Calculated properties

The removal of one surface atom as GeH2(g) on HCl-dosed-and-adsorbed Ge(100)(2×1)-H (one H atop each dimer atom, 0.8 HCl taken up per nm²) (1.28 nm² cell) was studied in r2SCAN+rVV10 (remark: not checked against measurements; a rebuilt layer, which a real surface needn't reach; an upper bound), where its minimum removal energy over the sites sampled, any ligands coming from the surface equals 3.99 eV. Within r2SCAN+rVV10, the removal of one surface atom as Si(g) on initially bare Si(100), with buckled dimers (p(2×2)), after adsorbing 6.8 S per nm² (1.18 nm² cell) (remark: not checked against measurements; a rebuilt layer, which a real surface needn't reach; an upper bound) is found to have a minimum removal energy over the sites sampled, any ligands coming from the surface of 6.00 eV. Within r2SCAN+rVV10, the removal of one surface atom as GaCl3(g) on (0001)-oriented GaN with OH (θ = 0.75) and H2O (θ = 0.25) on separate top Ga atoms, after Cl-for-OH substitution at an areal density of 5.7 × 10¹⁴ cm⁻² (1.05 nm² cell) (remark: not checked against measurements; a rebuilt layer, which a real surface needn't reach; an upper bound; the polar slab has an unscreened field; the starting surface has a lower form) is found to have a minimum removal energy over the sites sampled, any ligands coming from the surface of 6.06 eV.